{"compound": "the reaction CH2NCHC(CH2)O* → CH2C(O)CHNCH* + H* on Cu(111)", "method": "rev-vdW-DF2", "remark": "this method missed its lab check", "activation energy (E_a) relative to the adsorbed reactant state [eV]": 1.33}
{"compound": "reaction CHCCH* → CHC* + CH* on Si-terminated PtSi(011) (axes b < a < c)", "method": "RPBE//rev-vdW-DF2", "activation energy (E_a) relative to the adsorbed reactant state [eV]": 2.97}
{"compound": "reaction Ti(CH3)2(Cp)* → Ti(CH3)(Cp)* + CH3* on Al-terminated Al3Ti(110)", "method": "r2SCAN+rVV10//rev-vdW-DF2", "remark": "the same calculation in rev-vdW-DF2 missed its lab check; may include the slab's own magnetism", "activation energy (E_a) relative to the adsorbed reactant state [eV]": 0.11}
{"compound": "scission of chemisorbed Co(CH2CHCH2) into adsorbed Co and adsorbed CH2CHCH2 on Si-terminated CoSi2(111)", "method": "optB88-vdW//rev-vdW-DF2", "remark": "the same calculation in rev-vdW-DF2 missed its lab check", "activation energy (E_a) relative to the adsorbed reactant state [eV]": 0.84}
{"compound": "CHCHCHCHC* → CHCHCHCH* + C* on Si-terminated TiSi2(111) in the C54 structure", "method": "RPBE//rev-vdW-DF2", "remark": "the surface itself rearranges", "activation energy (E_a) relative to the adsorbed reactant state [eV]": 1.31}
{"compound": "loss of one F atom from adsorbed SiHF2 to the Ir(211) surface, leaving SiHF* and F*", "method": "r2SCAN+rVV10//rev-vdW-DF2", "remark": "the same calculation in rev-vdW-DF2 missed its lab check", "activation energy (E_a) relative to the adsorbed reactant state [eV]": 0.95}
{"compound": "SiH3N(C(CH3)(NCH3))(CH3)* → Me-amd* + SiH3* on the Ru(10-15) surface", "system": "Me-amd: N,N'-dimethylacetamidinate", "method": "rev-vdW-DF2", "remark": "this method missed its lab check; it probably has a faster way to split; further bonds break past the saddle", "activation energy (E_a) relative to the adsorbed reactant state [eV]": 0.88, "transition-state energy referenced to the vapor-phase reactant [eV]": -3.82}
{"compound": "reaction NH* → H* + N* on Mo/N-terminated β-Mo2N(001)", "method": "rev-vdW-DF2", "remark": "this method missed its lab check", "activation energy (E_a) relative to the adsorbed reactant state [eV]": 1.09}
{"compound": "elementary step CH3N(CH)CH2* → CH3NCH* + CH2* on IrAl(110) with mixed Al/Ir termination", "method": "optB88-vdW//rev-vdW-DF2", "remark": "the same calculation in rev-vdW-DF2 missed its lab check", "activation energy (E_a) relative to the adsorbed reactant state [eV]": 1.09}
{"compound": "the reaction Al(Me-amd)(CH3)2* → Al(CH3)2* + Me-amd* on Al-terminated θ-CuAl2(001)", "system": "Me-amd: N,N'-dimethylacetamidinate", "method": "optB88-vdW//rev-vdW-DF2", "remark": "the same calculation in rev-vdW-DF2 missed its lab check", "activation energy (E_a) relative to the adsorbed reactant state [eV]": 0.57, "transition-state energy referenced to the vapor-phase reactant [eV]": -1.35}
{"compound": "reaction Ru(acac)2(CO)2* → Ru(acac)(CO)2* + acac* on Al-terminated RuAl(100)", "system": "acac: acetylacetonate", "method": "optB88-vdW//rev-vdW-DF2", "remark": "the same calculation in rev-vdW-DF2 missed its lab check", "activation energy (E_a) relative to the adsorbed reactant state [eV]": 0.46, "transition-state energy referenced to the vapor-phase reactant [eV]": -3.81}
{"compound": "reaction Sc(cyclo[C(CH2)CHCHCHCH])(MeCp)* → Sc(MeCp)* + cyclo[C(CH2)CHCHCHCH]* on Al/Sc-terminated Al3Sc(111)", "method": "optB88-vdW//rev-vdW-DF2", "remark": "the same calculation in rev-vdW-DF2 missed its lab check; DFT didn't follow the whole path", "activation energy (E_a) relative to the adsorbed reactant state [eV]": 0.70}
{"compound": "elementary step CH3NH2* → CH3* + NH2* on TiN(100) with mixed N/Ti termination", "method": "rev-vdW-DF2", "remark": "this method missed its lab check", "activation energy (E_a) relative to the adsorbed reactant state [eV]": 2.05, "transition-state energy referenced to the vapor-phase reactant [eV]": 1.03}
{"compound": "loss of one H atom from adsorbed SiH3F to the Mo(321) surface, leaving SiH2F* and H*", "method": "r2SCAN+rVV10//rev-vdW-DF2", "remark": "the same calculation in rev-vdW-DF2 missed its lab check; it probably has a faster way to split", "activation energy (E_a) relative to the adsorbed reactant state [eV]": 0.01, "transition-state energy referenced to the vapor-phase reactant [eV]": -2.68}
{"compound": "CCHCH2CCCHCHC* fragmentation step giving CCH2CHC* + CCHCHC* on an Rh(211) slab", "method": "RPBE//rev-vdW-DF2", "activation energy (E_a) relative to the adsorbed reactant state [eV]": 1.65}
{"compound": "the reaction Ni(acac)* → Ni* + acac* on Si-terminated NiSi2(111)", "system": "acac: acetylacetonate", "method": "RPBE//rev-vdW-DF2", "remark": "the barrier may be far too high, as the path may not begin at the reactant's lowest pose; an earlier saddle may be higher", "activation energy (E_a) relative to the adsorbed reactant state [eV]": 0.36}
{"compound": "the reaction Ta(NH3)F3* → Ta(NH3)F2* + F* on N-terminated ε-TaN(10-11)", "method": "optB88-vdW//rev-vdW-DF2", "remark": "the same calculation in rev-vdW-DF2 missed its lab check; the barrier may be too low, as DFT didn't follow the whole path", "activation energy (E_a) relative to the adsorbed reactant state [eV]": 0.18}
{"compound": "F atom transfer from adsorbed CH3F to the Al-terminated Al3Ta(110) surface, leaving CH3*", "method": "RPBE//rev-vdW-DF2", "activation energy (E_a) relative to the adsorbed reactant state [eV]": 0.52, "transition-state energy referenced to the vapor-phase reactant [eV]": 0.58}
{"compound": "the reaction cyclo[CH2CHCHCHCHCH]* → C6H6* + H* on Al-terminated γ-TiAl(110)", "method": "rev-vdW-DF2", "remark": "this method missed its lab check", "activation energy (E_a) relative to the adsorbed reactant state [eV]": 0.71}
{"compound": "Cl atom transfer from adsorbed SiBrCl3 to the Si-terminated Mo5Si3(110) surface, leaving SiBrCl2*", "method": "r2SCAN+rVV10//rev-vdW-DF2", "remark": "the same calculation in rev-vdW-DF2 missed its lab check", "activation energy (E_a) relative to the adsorbed reactant state [eV]": 0.64, "transition-state energy referenced to the vapor-phase reactant [eV]": 0.17}
{"compound": "the reaction CHNH2* → NH2* + CH* on Ru/Si-terminated CsCl-type RuSi(110)", "method": "rev-vdW-DF2", "remark": "this method missed its lab check", "activation energy (E_a) relative to the adsorbed reactant state [eV]": 1.35}
{"compound": "*HCN → *CN + *H on t-MoSi2(112) (tetragonal phase, Si-terminated)", "method": "RPBE//rev-vdW-DF2", "remark": "the surface itself rearranges", "activation energy (E_a) relative to the adsorbed reactant state [eV]": 1.24}
{"compound": "the reaction cyclo[C(CH2CH3)(SiCl2)CHCHCHCH]* → cyclo[C(CH2CH3)(SiCl)CHCHCHCH]* + Cl* on Ni/Si-terminated NiSi(111)", "method": "optB88-vdW//rev-vdW-DF2", "remark": "the same calculation in rev-vdW-DF2 missed its lab check; the saddle has no imaginary mode on a rigid slab; the barrier may be too low, as DFT didn't follow the whole path", "activation energy (E_a) relative to the adsorbed reactant state [eV]": 0.18}
{"compound": "*C2H4 → *CH2CH + *H on t-WSi2(112) (tetragonal phase, Si-terminated)", "method": "rev-vdW-DF2", "remark": "this method missed its lab check", "activation energy (E_a) relative to the adsorbed reactant state [eV]": 1.18, "transition-state energy referenced to the vapor-phase reactant [eV]": -0.22}
{"compound": "reaction chain-C6* → 2 CCC* on Co/Si-terminated CoSi(100)", "system": "chain-C6: a chain of bare carbon atoms", "method": "r2SCAN+rVV10//rev-vdW-DF2", "remark": "the same calculation in rev-vdW-DF2 missed its lab check; the barrier may be far too high, as the path may not begin at the reactant's lowest pose; the slab's lower magnetic state isn't used", "activation energy (E_a) relative to the adsorbed reactant state [eV]": 1.59}
{"compound": "loss of one H atom from adsorbed HCHO to the Pt(111) surface, leaving HCO* and H*", "method": "r2SCAN+rVV10//rev-vdW-DF2", "remark": "the same calculation in rev-vdW-DF2 missed its lab check", "activation energy (E_a) relative to the adsorbed reactant state [eV]": 0.19, "transition-state energy referenced to the vapor-phase reactant [eV]": -0.85}
{"compound": "the reaction NiO(Cp)* → Ni(Cp)* + O* on Ni(111)", "method": "optB88-vdW//rev-vdW-DF2", "remark": "the same calculation in rev-vdW-DF2 missed its lab check", "activation energy (E_a) relative to the adsorbed reactant state [eV]": 0.21}
{"compound": "COH(ads) → OH(ads) + C(ads) on mixed-terminated (Al/Rh) RhAl(110)", "method": "optB88-vdW//rev-vdW-DF2", "remark": "the same calculation in rev-vdW-DF2 missed its lab check", "activation energy (E_a) relative to the adsorbed reactant state [eV]": 0.89}
{"compound": "reaction CHNH2* → CHNH* + H* on Si-terminated ZrSi2(021) (axes c < a < b)", "method": "r2SCAN+rVV10//rev-vdW-DF2", "remark": "the same calculation in rev-vdW-DF2 missed its lab check", "activation energy (E_a) relative to the adsorbed reactant state [eV]": 0.89}
{"compound": "CH2CH* fragmentation step giving CH2* + CH* on an Co(0001) slab", "method": "RPBE//rev-vdW-DF2", "activation energy (E_a) relative to the adsorbed reactant state [eV]": 0.91}
{"compound": "the reaction AlH(CH3)* → Al(CH3)* + H* on Al/Ni-terminated NiAl(110)", "method": "rev-vdW-DF2", "remark": "this method missed its lab check", "activation energy (E_a) relative to the adsorbed reactant state [eV]": 0.08}
{"compound": "the reaction SiC* → C* + Si* on Si-terminated TaSi2(10-12)", "method": "r2SCAN+rVV10//rev-vdW-DF2", "remark": "the same calculation in rev-vdW-DF2 missed its lab check; the saddle has no imaginary mode on a rigid slab; the surface itself rearranges", "activation energy (E_a) relative to the adsorbed reactant state [eV]": 1.39}